Calculations on Mo2Se3Te (P3m1) with PET-OMat-S+D3(BJ) (machine-learned potential) yield an average volume per atom of 20.8 Å3/atom.
With PBE, we obtain for H7 Hf2 O1 Zr2 (Pm, monoclinic) (2/2 superlattice) (remark: doubtful) a density of states within about 0.4 eV of the Fermi energy of 0.289 states/eV per atom.
Calculations on Bi1 Li1 O6 Ti2 (R3, rhombohedral) with r2SCAN yield a calculated energy band gap of 3.06 eV.
Calculations on Mo1 N2 Si1 (P63/mmc, hexagonal) with PW91 yield a calculated energy band gap of 0.00 eV.
Calculations on As1 Bi1 Cd4 Cl2 (P3m1, trigonal) (2/2 superlattice) with PW91 (remark: doubtful) yield a density of states within about 0.4 eV of the Fermi energy of 0.187 states/eV per atom.
Calculations on a two-dimensional crystal of Hf1 Se1 Te1 with LDA yield a density of states within about 0.2 eV of the Fermi energy of 0.242 states/eV per atom.
Calculations on a sheet of GaS with HSEsol yield an ionization potential of 6.91 eV.
Calculations on a two-dimensional crystal of C (parallel-stacked bilayer, C on top of C) with rVV10 (remark: doubtful) yield an electron work function of 4.32 eV.
Calculations on a two-dimensional crystal of Ga1 Te1 (two monolayers in the same orientation, tellurium above gallium) with PBE+D3 yield an EA of 3.99 eV.
With PET-OMat-S (machine-learned potential), we obtain for Zn3Cd3S2Se2Te2 (Pc) (2 + 2 superlattice) a bulk modulus B0 of 47 GPa.
With r2SCAN+rVV10, we obtain for a sheet of WS2 (two layers, turned 180°, S over a hollow) an EA of 3.91 eV.
With LDA, we obtain for a sheet of PtS2 (two layers, turned 180°, S over a deeper S) (remark: doubtful) an ionization potential of 5.90 eV.